BaPdAgZn in R3m | MACE-MPA-0 (machine-learned potential) | heat of formation: -0.40 eV atom⁻¹
BaZn₂Bi₂ in I4/mmm | GGA-PBEsol | heat of formation: -0.40 eV atom⁻¹
Hf3ZrS8 in R-3m | r2SCAN+D3(BJ) | heat of formation: -1.88 eV atom⁻¹
TaPd₂Cu in I4/mmm | r²SCAN | heat of formation: -0.32 eV atom⁻¹
LaTa2Fe3 in P4/mmm | optPBE-vdW (remark: doubtful: it includes the strain energy of another functional's geometry) | heat of formation: -0.04 eV atom⁻¹
Sr₂IrGe in R3m | PET-OMAD-S (machine-learned potential) | heat of formation: -0.50 eV atom⁻¹
ordered W₀.₆Mo₀.₄Si₂ in I4/mmm | r²SCAN | heat of formation: -0.38 eV atom⁻¹
TiVPtSe₆ in Cm | r2SCAN+D3(BJ) | heat of formation: -0.82 eV atom⁻¹
PbInGaO₄ in Imma | MACE-MPA-0+D3(BJ) (machine-learned potential) | heat of formation: -1.68 eV atom⁻¹
Mg₃Zn₂In in P4/mmm | GGA-PBEsol | heat of formation: -0.08 eV atom⁻¹
Fe₇InCN in F-43m | BEEF-vdW | heat of formation: 0.09 eV atom⁻¹
Al₄SnSiSe₂ in I-4 | HSE | heat of formation: -0.33 eV atom⁻¹
ZrSn₂TeSSe₄ in Cm | GGA-PBEsol (remark: doubtful: it includes the strain energy of another functional's geometry) | heat of formation: -0.63 eV atom⁻¹
HfTiS₂Se₂ in Pm, 2D slab, 1 layer | r2SCAN+rVV10 (remark: doubtful: it includes the strain energy of another functional's geometry) | heat of formation: -1.49 eV atom⁻¹
Sr8Ir4CoPt3 in R3m | r²SCAN (remark: doubtful: it includes the strain energy of another functional's geometry) | heat of formation: -0.46 eV atom⁻¹
La₂GaN₃ in C2/c | GGA-PBEsol | heat of formation: -1.15 eV atom⁻¹